Computed values

Calculations on tetragonal Bi$_2$ClErO$_4$ [P4/mmm] with r2SCAN + spin-orbit coupling yield an intrinsic carrier concentration at 900 K of 1.6e+15 cm^-3.

With r2SCAN+U, we obtain for rhombohedral NiO$_3$Pt [R-3] (at T = 300 K) a third-order force as a percentage of the second-order force for classical thermal displacements of 12, a percentage share of four-phonon interactions in the scattering of heat-conducting phonons of 5 and a percentage of lattice thermal conductivity from wave-like tunnelling of 1.

With r2SCAN meta-GGA, we obtain for monoclinic Bi$_3$InMo$_2$O$_{12}$ [C2/c] an avg. on-site spring constant k of Bi of 184 N/m, an avg. on-site spring constant k of In of 234 N/m, an avg. on-site spring constant k of Mo of 890 N/m and an avg. on-site spring constant k of O of 208 N/m.

With r2SCAN and r2SCAN+rVV10, we obtain for chalcopyrite In$_{0.5}$Al$_{0.5}$As [I-42d] a largest linear electro-optic coefficient of 2.38 pm/V, a maximum electro-optic figure of merit n³r of 73.2 pm/V and a maximum n³r/ε with ε along the applied field of 5.96 pm/V.

Calculations on KAlAs2O7 [P-1] (at 600 K) with r2SCAN meta-GGA yield a single-grain lattice thermal conductivity κ$_l$ (a axis, 100 nm grain) of 1.4 W m-1 K-1, an intragranular κ$_{lat}$ along the b axis (grain size 100 nm) of 1.5 W m-1 K-1 and a κ$_L$ ∥ c (within one 100 nm grain) of 1.3 W m-1 K-1.

Calculations on trigonal BiSiTe$_3$ [P-31m] (at T = 300 K) with r2SCAN+rVV10 yield a median group velocity of heat-carrying phonons along the direction of lowest thermal conductivity of 0.86 km/s and a median lifetime of the phonons responsible for heat conduction along the hardest heat-flow direction of 58 ps.

Calculations on n-type conduction in orthorhombic Bi$_2$S$_2$Se [Immm] with r2SCAN + spin-orbit coupling (remark: The undoped crystal's own electrons and holes change the coefficient by 10 μV/K or more up to 10¹⁹ per cm³ at 600 K and up to 10¹⁹ at 900 K, and the second set's often at heavier doping and lower temperature too. Those values hang on the gap, and on giving electrons and holes the same relaxation time. r2SCAN usually makes a gap too narrow. HSE06 gives these bands a gap of 0.41 eV) yield a peak relaxation-time-normalized power factor at 300 K of 9.4 ×10¹⁰ W/(m K² s), a peak relaxation-time-normalized power factor at 600 K of 25 ×10¹⁰ W/(m K² s) and a peak relaxation-time-normalized power factor at 900 K of 45 ×10¹⁰ W/(m K² s).

With r2SCAN meta-GGA, we obtain for tetragonal AsCuGeZr [P4/nmm] an ω$_p$ (E ∥ a) of 3.6 eV and a plasma frequency ω$_p$ along c of 1.8 eV.